Calculated properties

r²SCAN run on alpha-Ga4GeO8 in C2/m finished: E_f = -2.0 eV per atom